palladium adatom on a single layer of GaS in vacuum, with no substrate by DFT-HSE06 (remark: such sites, shapes and spins missed their lab check) -> height of the Pd atom above the sheet's outer atomic plane (charge 0) 1.24 Å, Bader charge of the Pd atom (charge 0) 0.02 e, net spin moment (charge -1) 1 μB, distance from the Pd atom to its nearest neighbour, S (charge -1) 2.26 Å, height of the Pd atom above the sheet's outer atomic plane (charge -1) 0.39 Å, Bader charge of the Pd atom (charge -1) -0.10 e